Computed values

Ag₂F₅(001) [P1̄, #2], terminated by F over F and F by DFT (r2SCAN) → work function φ 8.8 eV
A15 Nb3Ga [Pm-3n], (100) surface, ending in half a plane of Nb over Nb2Ga by DFT (r2SCAN) → work function φ 3.8 eV